DFT results

a rutile TiO$_2$ supercell (8 formula units) containing 1 oxygen vacancy and 2 Sc substituting for Ti (lowest-energy config. found, fully strained (101) epi film on SnO$_2$, SG P1, ideal rutile a, b, c axes) was studied in r2SCAN+rVV10 (remark: this method missed its lab check; r2SCAN+rVV10 missed a lab check of how strain shifts anatase's soft mode; undoped rutile TiO2 comes out much too soft), where its soft-mode wavenumber along a equals 89 1/cm, its b-axis soft-mode frequency equals 89 1/cm, its frequency of the c-polarised soft phonon equals 256 1/cm, its relative contribution of the soft mode to the lattice dielectric constant along a equals 0.11, its soft-mode dielectric strength normalised to the sum over all polar phonons (E ∥ b) equals 0.11 and its fractional soft-mode contribution to ε$_{ion}$ along c equals 0.38. anatase TiO2 with 1 Si for Ti in 8 formula units ((101) film at -2% biaxial strain, space group Cm, the ideal anatase cell's axes) was studied in DFT-LDA (remark: the same calculation in r2SCAN+rVV10 missed its lab check; r2SCAN+rVV10 missed a lab check of how strain shifts anatase's soft mode), where its soft-mode wavenumber along a equals 276 1/cm, its b-axis soft-mode frequency equals 280 1/cm, its frequency of the c-polarised soft phonon equals 385 1/cm, its relative contribution of the soft mode to the lattice dielectric constant along a equals 0.16, its soft-mode dielectric strength normalised to the sum over all polar phonons (E ∥ b) equals 0.24 and its fractional soft-mode contribution to ε$_{ion}$ along c equals 0.39. Sc-doped anatase TiO$_2$ with 2 Sc substituting for Ti and 1 oxygen vacancy per 8 formula units (lowest-energy configuration found, zero stress, space group P1, axes of the ideal anatase cell with a ≤ b) was studied in DFT (PBEsol) (remark: the same calculation in r2SCAN+rVV10 missed its lab check; the anatase cell is probably only metastable; the anatase cell is partly reconstructed), where its soft-mode wavenumber along a equals 382 1/cm, its b-axis soft-mode frequency equals 142 1/cm, its frequency of the c-polarised soft phonon equals 320 1/cm, its relative contribution of the soft mode to the lattice dielectric constant along a equals 0.17, its soft-mode dielectric strength normalised to the sum over all polar phonons (E ∥ b) equals 0.12 and its fractional soft-mode contribution to ε$_{ion}$ along c equals 0.11. Within DFT (PBEsol), rutile TiO2 with 1 Sr for Ti and 2 Ta for Ti in 8 formula units (lowest arrangement found, stress-free, space group Cm, the ideal rutile cell's axes a ≤ b) (remark: the same calculation in r2SCAN+rVV10 missed its lab check; the cell is polar, so this may be a frozen ferroelectric's response; undoped rutile TiO2 comes out much too soft) is found to have a soft-mode wavenumber along a of 200 1/cm, a b-axis soft-mode frequency of 200 1/cm, a frequency of the c-polarised soft phonon of 112 1/cm, a relative contribution of the soft mode to the lattice dielectric constant along a of 0.28, a soft-mode dielectric strength normalised to the sum over all polar phonons (E ∥ b) of 0.28 and a fractional soft-mode contribution to ε$_{ion}$ along c of 0.28. rutile-type TiO$_2$ with 2 Sc and 2 Ta substituted on the Ti sublattice per 8-formula-unit cell (lowest arrangement found, stress-free, space group Imma, the ideal rutile cell's axes a ≤ b) was studied in DFT-LDA (remark: the same calculation in r2SCAN+rVV10 missed its lab check; functionals disagree on whether it's polar; undoped rutile TiO2 comes out much too soft), where its soft-mode wavenumber along a equals 209 1/cm, its b-axis soft-mode frequency equals 209 1/cm, its frequency of the c-polarised soft phonon equals 53 1/cm, its relative contribution of the soft mode to the lattice dielectric constant along a equals 0.24, its soft-mode dielectric strength normalised to the sum over all polar phonons (E ∥ b) equals 0.24 and its fractional soft-mode contribution to ε$_{ion}$ along c equals 0.90. Within DFT (PBEsol), the 8-formula-unit anatase TiO$_2$ cell containing 1 Mg_Ti and 2 F_O (minimum-energy configuration among those tried, stress σ = 0, SG Cm, ideal anatase axes a ≤ b) (remark: the same calculation in r2SCAN+rVV10 missed its lab check) is found to have a soft-mode wavenumber along a of 125 1/cm, a b-axis soft-mode frequency of 165 1/cm, a frequency of the c-polarised soft phonon of 295 1/cm, a relative contribution of the soft mode to the lattice dielectric constant along a of 0.13, a soft-mode dielectric strength normalised to the sum over all polar phonons (E ∥ b) of 0.21 and a fractional soft-mode contribution to ε$_{ion}$ along c of 0.20. Within r2SCAN+rVV10, perovskite-type GdScO$_3$ ((001)-oriented film under -2% biaxial strain, space group P21/m, pseudocubic setting with a ≤ b) (remark: this method missed its lab check; r2SCAN+rVV10 missed a lab check of how strain shifts anatase's soft mode) is found to have a soft-mode wavenumber along a of 177 1/cm, a b-axis soft-mode frequency of 129 1/cm, a frequency of the c-polarised soft phonon of 94 1/cm, a relative contribution of the soft mode to the lattice dielectric constant along a of 0.21, a soft-mode dielectric strength normalised to the sum over all polar phonons (E ∥ b) of 0.49 and a fractional soft-mode contribution to ε$_{ion}$ along c of 0.12. perovskite BaZrO$_3$ with 1 Ba replaced by Ca in a supercell of 8 formula units (stress-free, space group Pm, pseudocubic axes a ≤ b ≤ c) was studied in DFT-LDA (remark: the same calculation in r2SCAN+rVV10 missed its lab check; the cell is polar, so this may be a frozen ferroelectric's response), where its soft-mode wavenumber along a equals 124 1/cm, its b-axis soft-mode frequency equals 211 1/cm, its frequency of the c-polarised soft phonon equals 211 1/cm, its relative contribution of the soft mode to the lattice dielectric constant along a equals 0.13, its soft-mode dielectric strength normalised to the sum over all polar phonons (E ∥ b) equals 0.18 and its fractional soft-mode contribution to ε$_{ion}$ along c equals 0.12. Within DFT-LDA, perovskite SrTiO$_3$ with 1 Ti replaced by Zn and 2 Sr by La in a supercell of 8 formula units (minimum-energy configuration among those sampled, fully optimized, P1 symmetry, a ≤ b ≤ c in pseudocubic notation) (remark: the same calculation in r2SCAN+rVV10 missed its lab check; the cell is polar, so this may be a frozen ferroelectric's response; omits the quantum motion that keeps real SrTiO3 non-polar) is found to have a soft-mode wavenumber along a of 114 1/cm, a b-axis soft-mode frequency of 86 1/cm, a frequency of the c-polarised soft phonon of 44 1/cm, a relative contribution of the soft mode to the lattice dielectric constant along a of 0.21, a soft-mode dielectric strength normalised to the sum over all polar phonons (E ∥ b) of 0.14 and a fractional soft-mode contribution to ε$_{ion}$ along c of 0.12. perovskite SrTiO3 with 1 Ga for Ti and 1 Ta for Ti in 8 formula units (lowest arrangement found, stress-free, space group R-3, pseudocubic axes a ≤ b ≤ c) was studied in DFT-LDA (remark: the same calculation in r2SCAN+rVV10 missed its lab check; functionals disagree on whether it's polar; omits the quantum motion that keeps real SrTiO3 non-polar), where its soft-mode wavenumber along a equals 36 1/cm, its b-axis soft-mode frequency equals 36 1/cm, its frequency of the c-polarised soft phonon equals 36 1/cm, its relative contribution of the soft mode to the lattice dielectric constant along a equals 0.61, its soft-mode dielectric strength normalised to the sum over all polar phonons (E ∥ b) equals 0.61 and its fractional soft-mode contribution to ε$_{ion}$ along c equals 0.61. RP-phase Sr$_4$Ti$_3$O$_{10}$ (stress-free, space group Cmce, the ideal Ruddlesden-Popper cell's axes a ≤ b) was studied in DFT (PBEsol) (remark: the same calculation in r2SCAN+rVV10 missed its lab check; the soft mode is very sensitive to the pseudopotentials), where its soft-mode wavenumber along a equals 41 1/cm, its b-axis soft-mode frequency equals 41 1/cm, its frequency of the c-polarised soft phonon equals 175 1/cm, its relative contribution of the soft mode to the lattice dielectric constant along a equals 0.48, its soft-mode dielectric strength normalised to the sum over all polar phonons (E ∥ b) equals 0.48 and its fractional soft-mode contribution to ε$_{ion}$ along c equals 0.32. Within r2SCAN+rVV10, perovskite SrTiO3 with 1 Y for Ti and 1 Ta for Ti in 8 formula units (lowest arrangement found, stress-free, space group P1, pseudocubic axes a ≤ b ≤ c) (remark: this method missed its lab check; the cell is polar, so this may be a frozen ferroelectric's response; omits the quantum motion that keeps real SrTiO3 non-polar) is found to have a soft-mode wavenumber along a of 61 1/cm, a b-axis soft-mode frequency of 93 1/cm, a frequency of the c-polarised soft phonon of 160 1/cm, a relative contribution of the soft mode to the lattice dielectric constant along a of 0.10, a soft-mode dielectric strength normalised to the sum over all polar phonons (E ∥ b) of 0.13 and a fractional soft-mode contribution to ε$_{ion}$ along c of 0.10. Within DFT (PBEsol), rutile TiO2 with 4 Al for Ti and 2 O vacancies in 12 formula units (lowest arrangement found, stress-free, space group Pmma, the ideal rutile cell's axes a ≤ b) (remark: the same calculation in r2SCAN+rVV10 missed its lab check; undoped rutile TiO2 comes out much too soft) is found to have a soft-mode wavenumber along a of 129 1/cm, a b-axis soft-mode frequency of 129 1/cm, a frequency of the c-polarised soft phonon of 168 1/cm, a relative contribution of the soft mode to the lattice dielectric constant along a of 0.11, a soft-mode dielectric strength normalised to the sum over all polar phonons (E ∥ b) of 0.11 and a fractional soft-mode contribution to ε$_{ion}$ along c of 0.36. perovskite-type LaAlO$_3$ (stress-free, space group Imma, pseudocubic axes a ≤ b ≤ c) was studied in DFT (PBEsol) (remark: the same calculation in r2SCAN+rVV10 missed its lab check), where its soft-mode wavenumber along a equals 175 1/cm, its b-axis soft-mode frequency equals 166 1/cm, its frequency of the c-polarised soft phonon equals 166 1/cm, its relative contribution of the soft mode to the lattice dielectric constant along a equals 0.78, its soft-mode dielectric strength normalised to the sum over all polar phonons (E ∥ b) equals 0.44 and its fractional soft-mode contribution to ε$_{ion}$ along c equals 0.44. Within DFT (PBEsol), rutile-type TiO$_2$ ((100) film at +3% biaxial strain, space group Pnn2, the ideal rutile cell's axes) (remark: the same calculation in r2SCAN+rVV10 missed its lab check; the cell is polar, so this may be a frozen ferroelectric's response; r2SCAN+rVV10 missed a lab check of how strain shifts anatase's soft mode; undoped rutile TiO2 comes out much too soft) is found to have a soft-mode wavenumber along a of 163 1/cm, a b-axis soft-mode frequency of 137 1/cm, a frequency of the c-polarised soft phonon of 206 1/cm, a relative contribution of the soft mode to the lattice dielectric constant along a of 0.96, a soft-mode dielectric strength normalised to the sum over all polar phonons (E ∥ b) of 0.97 and a fractional soft-mode contribution to ε$_{ion}$ along c of 0.97. MgO:Be (rock salt, 3 Be_Mg in 16 f.u.) (single SQS, zero stress, space group P1, pseudocubic axes with a ≤ b ≤ c) was studied in DFT (PBEsol) (remark: the same calculation in r2SCAN+rVV10 missed its lab check), where its soft-mode wavenumber along a equals 333 1/cm, its b-axis soft-mode frequency equals 391 1/cm, its frequency of the c-polarised soft phonon equals 421 1/cm, its relative contribution of the soft mode to the lattice dielectric constant along a equals 0.08, its soft-mode dielectric strength normalised to the sum over all polar phonons (E ∥ b) equals 0.11 and its fractional soft-mode contribution to ε$_{ion}$ along c equals 0.09. anatase TiO2 with 1 Be for Ti and 1 O vacancy in 8 formula units (lowest arrangement found, stress-free, space group P1, the ideal anatase cell's axes a ≤ b) was studied in r2SCAN+rVV10 (remark: this method missed its lab check), where its soft-mode wavenumber along a equals 291 1/cm, its b-axis soft-mode frequency equals 210 1/cm, its frequency of the c-polarised soft phonon equals 424 1/cm, its relative contribution of the soft mode to the lattice dielectric constant along a equals 0.13, its soft-mode dielectric strength normalised to the sum over all polar phonons (E ∥ b) equals 0.11 and its fractional soft-mode contribution to ε$_{ion}$ along c equals 0.24. perovskite CaTiO3 with 1 Y for Ti and 1 interstitial H in 8 formula units (lowest arrangement found, stress-free, space group P1, pseudocubic axes a ≤ b ≤ c) was studied in DFT-LDA (remark: the same calculation in r2SCAN+rVV10 missed its lab check; the cell is polar, so this may be a frozen ferroelectric's response), where its soft-mode wavenumber along a equals 49 1/cm, its b-axis soft-mode frequency equals 49 1/cm, its frequency of the c-polarised soft phonon equals 227 1/cm, its relative contribution of the soft mode to the lattice dielectric constant along a equals 0.36, its soft-mode dielectric strength normalised to the sum over all polar phonons (E ∥ b) equals 0.60 and its fractional soft-mode contribution to ε$_{ion}$ along c equals 0.14. anatase TiO2 with 1 Zn for Ti and 1 W for Ti in 8 formula units (lowest arrangement found, stress-free, space group P-42m, the ideal anatase cell's axes a ≤ b) was studied in DFT (PBEsol) (remark: the same calculation in r2SCAN+rVV10 missed its lab check), where its soft-mode wavenumber along a equals 107 1/cm, its b-axis soft-mode frequency equals 107 1/cm, its frequency of the c-polarised soft phonon equals 314 1/cm, its relative contribution of the soft mode to the lattice dielectric constant along a equals 0.13, its soft-mode dielectric strength normalised to the sum over all polar phonons (E ∥ b) equals 0.13 and its fractional soft-mode contribution to ε$_{ion}$ along c equals 0.49. Within DFT (PBEsol), anatase TiO2 with 1 Dy for Ti and 1 Ta for Ti in 8 formula units (lowest arrangement found, stress-free, space group P1, the ideal anatase cell's axes a ≤ b) (remark: the same calculation in r2SCAN+rVV10 missed its lab check; functionals disagree on whether it's polar; the cell is polar, so this may be a frozen ferroelectric's response) is found to have a soft-mode wavenumber along a of 126 1/cm, a b-axis soft-mode frequency of 124 1/cm, a frequency of the c-polarised soft phonon of 263 1/cm, a relative contribution of the soft mode to the lattice dielectric constant along a of 0.21, a soft-mode dielectric strength normalised to the sum over all polar phonons (E ∥ b) of 0.21 and a fractional soft-mode contribution to ε$_{ion}$ along c of 0.20. Within DFT-LDA, an anatase TiO$_2$ supercell of 16 formula units with 1 Al and 1 V substituting for Ti (lowest-energy configuration found, zero stress, space group P1, axes of the ideal anatase cell with a ≤ b) (remark: the same calculation in r2SCAN+rVV10 missed its lab check; the cell is polar, so this may be a frozen ferroelectric's response) is found to have a soft-mode wavenumber along a of 258 1/cm, a b-axis soft-mode frequency of 204 1/cm, a frequency of the c-polarised soft phonon of 350 1/cm, a relative contribution of the soft mode to the lattice dielectric constant along a of 0.28, a soft-mode dielectric strength normalised to the sum over all polar phonons (E ∥ b) of 0.10 and a fractional soft-mode contribution to ε$_{ion}$ along c of 0.25. Within r2SCAN+rVV10, (La, Sc) co-doped Ruddlesden-Popper Sr$_2$TiO$_4$ (2 La on Sr sites and 2 Sc on Ti sites per 4 formula units) (lowest arrangement found, stress-free, space group Pc, the ideal Ruddlesden-Popper cell's axes a ≤ b) (remark: this method missed its lab check) is found to have a soft-mode wavenumber along a of 150 1/cm, a b-axis soft-mode frequency of 150 1/cm, a frequency of the c-polarised soft phonon of 208 1/cm, a relative contribution of the soft mode to the lattice dielectric constant along a of 0.20, a soft-mode dielectric strength normalised to the sum over all polar phonons (E ∥ b) of 0.20 and a fractional soft-mode contribution to ε$_{ion}$ along c of 0.28. Within DFT (PBEsol), an anatase TiO$_2$ supercell of 8 formula units with 1 Ga and 1 Ta substituting for Ti (most stable ordering identified (P$\bar{4}$2m), optimized at zero stress, undistorted anatase axes labeled so that a ≤ b) (remark: the same calculation in r2SCAN+rVV10 missed its lab check) is found to have a soft-mode wavenumber along a of 242 1/cm, a b-axis soft-mode frequency of 242 1/cm, a frequency of the c-polarised soft phonon of 313 1/cm, a relative contribution of the soft mode to the lattice dielectric constant along a of 0.56, a soft-mode dielectric strength normalised to the sum over all polar phonons (E ∥ b) of 0.56 and a fractional soft-mode contribution to ε$_{ion}$ along c of 0.46. a (001) superlattice of perovskite SrTiO3 and CaHfO3 (1 and 1 cation planes in turn, stress-free, space group Pc, pseudocubic axes a ≤ b) was studied in DFT (PBEsol) (remark: the same calculation in r2SCAN+rVV10 missed its lab check; the cell is polar, so this may be a frozen ferroelectric's response; omits the quantum motion that keeps real SrTiO3 non-polar), where its soft-mode wavenumber along a equals 61 1/cm, its b-axis soft-mode frequency equals 61 1/cm, its frequency of the c-polarised soft phonon equals 61 1/cm, its relative contribution of the soft mode to the lattice dielectric constant along a equals 0.15, its soft-mode dielectric strength normalised to the sum over all polar phonons (E ∥ b) equals 0.15 and its fractional soft-mode contribution to ε$_{ion}$ along c equals 0.41.